{"formula": "GaAl7N8", "sg": "Cm", "case": "Zr_Al, ordered alloy, Wyckoff position 4b, coordinated by 4 N at an average distance of 1.89 Å", "xc": "DFT (r2SCAN)", "QTAIM charge of the Zr atom with the defect in the +1 charge state [e]": 2.32}
{"formula": "(100) crystal plane of beta-phase ZrF4, as a surface", "case": "top Zr atom (originally bonded to 6 F) carrying 4 CH3 (the surface has 4 F fewer), 1.54 nm² slab cell", "xc": "r²SCAN+rVV10", "Bader charge on Zr [e]": 2.42, "total Bader charge of the ligands [e]": -1.94, "distance the Zr atom is displaced outwards [angstrom]": 0.50, "shortest Zr–surface bond length [angstrom]": 2.18, "Nb(Zr–surface), remaining": 3}
{"formula": "Zr on W's site beside an adatom of H in free-standing monolayer 2H-WSe2", "xc": "hybrid DFT (HSE06)", "remark": "the same atoms are lower as another defect; such sites, shapes and spins missed their lab check", "atomic charge of Zr by Bader partitioning, total charge -1 [e]": 1.73, "nearest-neighbor H–Se distance in charge state -1 [angstrom]": 1.61, "atomic charge of H by Bader partitioning, total charge -1 [e]": -0.07}
{"formula": "β-ZrF4(100) with one additional formula unit of ZrF4", "case": "added Zr atom (originally bonded to 6 F) carrying 1 TMEDA (TMEDA = tetramethylethylenediamine), 1.54 nm² slab cell", "xc": "r²SCAN+rVV10", "Bader charge on Zr [e]": 2.79, "total Bader charge of the ligands [e]": 0.30, "distance the Zr atom is displaced outwards [angstrom]": 0.06, "shortest Zr–surface bond length [angstrom]": 2.03, "Nb(Zr–surface), remaining": 4}
{"formula": "alpha-quartz SiO2", "case": "Zr_Si", "xc": "DFT (r2SCAN)", "QTAIM charge of the Zr atom with the defect in the 0 charge state [e]": 2.66, "QTAIM charge of the Zr atom with the defect in the -2 charge state [e]": 2.52}
{"formula": "α-GeSe", "case": "Zr_Ge", "xc": "r²SCAN+rVV10", "QTAIM charge of the Zr atom with the defect in the +2 charge state [e]": 1.93, "QTAIM charge of the Zr atom with the defect in the +1 charge state [e]": 1.73}
{"formula": "zinc-blende InSb", "sg": "F-43m", "case": "Zr_In", "xc": "r²SCAN+rVV10", "QTAIM charge of the Zr atom with the defect in the +1 charge state [e]": 1.58}
{"formula": "substitutional Zr on the Mo site next to S vacancy in freestanding 2H-MoS2 monolayer", "xc": "hybrid DFT (HSE06)", "remark": "such sites, shapes and spins missed their lab check", "atomic charge of Zr by Bader partitioning, total charge -1 [e]": 1.85, "overall spin moment when the charge is -2 [μB]": 0.0, "nearest-neighbor Zr–S distance in charge state -2 [angstrom]": 2.50, "atomic charge of Zr by Bader partitioning, total charge -2 [e]": 1.83}
{"formula": "beta-Si3N4", "case": "Zr_Si", "xc": "DFT (r2SCAN)", "QTAIM charge of the Zr atom with the defect in the 0 charge state [e]": 2.37, "QTAIM charge of the Zr atom with the defect in the -1 charge state [e]": 2.06, "QTAIM charge of the Zr atom with the defect in the -2 charge state [e]": 2.03, "QTAIM charge of the Zr atom with the defect in the -4 charge state [e]": 2.00}
{"formula": "B-Nb2O5", "case": "Zr_Nb", "xc": "DFT (r2SCAN)", "remark": "this charge state isn't settled", "QTAIM charge of the Zr atom with the defect in the +1 charge state [e]": 2.68, "QTAIM charge of the Zr atom with the defect in the -1 charge state [e]": 2.70}
{"formula": "ZnInGaO4", "sg": "R3m", "case": "Zr_Zn", "xc": "DFT (r2SCAN)", "QTAIM charge of the Zr atom with the defect in the +2 charge state [e]": 2.59}
{"formula": "wurtzite GaN", "case": "Zr_Ga", "xc": "DFT (r2SCAN)", "QTAIM charge of the Zr atom with the defect in the +1 charge state [e]": 2.32}
{"formula": "Zr on Mo's site in free-standing monolayer 2H-MoSe2", "xc": "hybrid DFT (HSE06)", "remark": "such sites, shapes and spins missed their lab check", "atomic charge of Zr by Bader partitioning, total charge -1 [e]": 1.79, "overall spin moment when the charge is -2 [μB]": 0.0, "nearest-neighbor Zr–Se distance in charge state -2 [angstrom]": 2.63, "atomic charge of Zr by Bader partitioning, total charge -2 [e]": 1.78}
{"formula": "rhombohedral Sb2Te3", "sg": "R-3m", "case": "Zr on Sb's site", "xc": "r²SCAN+rVV10", "QTAIM charge of the Zr atom with the defect in the +1 charge state [e]": 1.76}
{"formula": "surface-fluorinated monoclinic ZrO2(-111) (F coverage: 18.0 atoms/nm²)", "case": "top Zr atom (originally bonded to already come out onto the surface, 6.4 Å from its site, and has 6 F) carrying 1 C2H5 (the surface has 1 F fewer), after surface restructuring, in a cell of 1.33 nm²", "xc": "r²SCAN+rVV10", "remark": "includes a rearrangement of the surface; the surface has many rebuilt forms, and lower ones may exist; the surface is metastable, as it has a lower form", "Bader charge on Zr [e]": 2.61, "total Bader charge of the ligands [e]": -0.32, "distance the Zr atom is displaced outwards [angstrom]": -2.66, "shortest Zr–surface bond length [angstrom]": 2.05, "Nb(Zr–surface), remaining": 7}
{"formula": "CuAu-ordered GaAlAs2", "case": "Zr_Ga, ordered phase of the alloy", "xc": "DFT (r2SCAN)", "QTAIM charge of the Zr atom with the defect in the +1 charge state [e]": 1.80, "QTAIM charge of the Zr atom with the defect in the 0 charge state [e]": 1.61}